Computed values

1. the reaction Ru(CH2CHCHCH2)* + O* → Ru* + CH2CHCHCH2O* on Ru(10-11): r2SCAN+rVV10//rev-vdW-DF2 (remark: the same calculation in rev-vdW-DF2 missed its lab check; only an estimate, as no saddle converged) activation barrier from reactants adsorbed at infinite separation 2.01 eV
2. Mo(110) surface reaction step Zn(C2H5)(s) + MoO2F2(s) → Zn(C2H5)F(s) + MoO2F(s), with (s) denoting an adsorbed surface species: optB88-vdW//rev-vdW-DF2 (remark: the same calculation in rev-vdW-DF2 missed its lab check; only an estimate, as no saddle converged) activation barrier from reactants adsorbed at infinite separation 0.43 eV